When perovskite CaTiO3 with 6 La for Ca and 6 Al for Ti in 8 formula units (one quasi-random cell, stress-free, space group Amm2, pseudocubic axes a ≤ b ≤ c) is calculated with PBEsol on r²SCAN+rVV10 geometries (remark: not checked against measurements), the mean Born effective charge of Ca along a is 2.53 e, the mean Born effective charge of Ca along b is 2.84 e, the mean Born effective charge of Ca along c is 2.84 e, the mean Born effective charge of La along a is 4.29 e, the mean Born effective charge of La along b is 4.33 e and the mean Born effective charge of La along c is 4.33 e.